According to PET-OMat-S (machine-learned potential), IrLa2Ca (R3m) has a bulk modulus K of 24 GPa.

At the DFT (PBEsol) level, CuAuV4C2 (P-6m2) shows a bulk modulus K of 202 GPa.

According to PET-OMAD-S (machine-learned potential), CsGeSbI6 (P312) has a bulk modulus K of 9 GPa.

At the rigid-ion Morse (force field) level, CaSiGeO5 (C2/c) shows a bulk modulus K of 156 GPa.

According to HSE06 hybrid DFT, PdSrF6 (Fm-3m) has a bulk modulus K of 51 GPa.

According to DFT (PBEsol), Ga4HgSb4Te (R3m) has a bulk modulus K of 49 GPa.

At the DFT (PBEsol) level, NbTa2C2Si (I4mm) shows a bulk modulus K of 209 GPa.

According to PET-OMat-S (machine-learned potential), BaPt3Ge2 (P6/mmm) (remark: doubtful: it relaxed to a cell whose proportions differ from the given one's by over 8%) has a bulk modulus K of 107 GPa.

According to PET-MAD-S 1.6 (machine-learned potential), Al2In2N3Sb (Cm) has a bulk modulus K of 96 GPa.

According to SevenNet-0 (machine-learned potential), La3NOSeS (Cm) has a bulk modulus K of 44 GPa.

At the PET-OMAD-S (machine-learned potential) level, PtPd2Cd (P4/mmm) shows a bulk modulus K of 174 GPa.

According to PET-MAD-S 1.6 (machine-learned potential), SrBa3SSe3 (Pmmm) has a bulk modulus K of 42 GPa.